Simulation summary

## ordered AuAl₀.₅Ga₀.₅O₂ (R-3m, #166)
GAM results
remark: without LO-TO splitting
highest optical phonon frequency at Γ: 662 1/cm